Calculated properties

HSEsol predicts that Sc2GaSb (Cmcm, No. 63) (-2.4% uniaxial strain along [001]) has a volume of 21.9 Å³/atom. r²SCAN+D3(BJ) gives Te3As4 (R-3m) (+1.2% biaxial strain in the (0001) plane) a volume of 25.7 Å³/atom. r²SCAN gives CdMoN2 (P63mc) (-1.5% uniaxial strain along [0001]) a volume of 11.9 Å³/atom. r²SCAN predicts that CaSeO3 (P21/c) (-1.5% biaxial strain in the (010) plane) has a volume of 13.9 Å³/atom.